Simulation summary

Crystal	Space group	System	Method	Result
trigonal SnPbSi	P3m1	at the lattice parameters of SnGeSi	r2SCAN meta-GGA	mean distance to the closest neighbouring atom 2.476 Å; average distance from the Pb site to its 4 nearest neighbors 2.626 Å
ZnSm2Y	P4mm	cell parameters taken from MgSm2Y	DFT (PBEsol)	mean distance to the closest neighbouring atom 3.258 Å; average distance from the Zn site to its 12 nearest neighbors 3.326 Å
Ti5Ni3	P4/mmm	on the lattice of Ti5Ir3	r2SCAN meta-GGA	mean distance to the closest neighbouring atom 2.649 Å; average distance from the Ni site to its 8 nearest neighbors 2.657 Å
monoclinic InGaB$_{2}$P$_{3}$Sb	Cm	at the lattice parameters of InGaB$_{2}$As$_{3}$Sb	r2SCAN meta-GGA	mean distance to the closest neighbouring atom 2.196 Å; mean first-shell distance at the P site 2.235 Å
tetragonal LaCu$_{2}$B$_{2}$C	I4/mmm	at the lattice parameters of LaIr$_{2}$B$_{2}$C	r2SCAN meta-GGA	mean distance to the closest neighbouring atom 1.941 Å; average distance from the Cu site to its 4 nearest neighbors 2.258 Å
orthorhombic La$_{2}$CP$_{3}$	Imm2	at the lattice parameters of La$_{2}$B$_{3}$C	DFT (PBEsol)	mean distance to the closest neighbouring atom 2.059 Å; average distance from the P site to its 3 nearest neighbors 1.869 Å
2H-MoTe$_{2}$	-	applied [11$\bar{2}$0]–[0001] shear of +3.6%	r²SCAN+rVV10	mean distance to the closest neighbouring atom 2.717 Å; shortest center-to-vertex distance in the Mo coordination polyhedron 2.717 Å; d$_{max}$ from Mo to its first coordination shell 2.723 Å
1T-PtSe$_{2}$	-	uniaxial strain ∥ [11$\bar{2}$0]: +1.5%, transverse dimensions constant	r²SCAN+D3(BJ)	mean distance to the closest neighbouring atom 2.514 Å; shortest center-to-vertex distance in the Pt coordination polyhedron 2.514 Å; d$_{max}$ from Pt to its first coordination shell 2.524 Å
tetragonal RbLiSe	P4/nmm	at the lattice parameters of KLiSe	DFT (PBEsol)	mean distance to the closest neighbouring atom 2.838 Å; average distance from the Rb site to its 9 nearest neighbors 3.346 Å
orthorhombic Mn$_{2}$OsSi	Pmmm	at the lattice parameters of Mn$_{2}$FeSi	DFT (PBEsol)	mean distance to the closest neighbouring atom 2.386 Å; average distance from the Os site to its 8 nearest neighbors 2.399 Å
monoclinic AgAu$_{2}$TeSe$_{3}$I	Cm	at the lattice parameters of AgAu$_{2}$TeSe$_{3}$Br	r2SCAN meta-GGA	mean distance to the closest neighbouring atom 2.547 Å; average distance from the I site to its 2 nearest neighbors 2.809 Å
CoGe2	Pnnm	on the lattice of IrGe2	r2SCAN meta-GGA	mean distance to the closest neighbouring atom 2.355 Å; average distance from the Co site to its 6 nearest neighbors 2.355 Å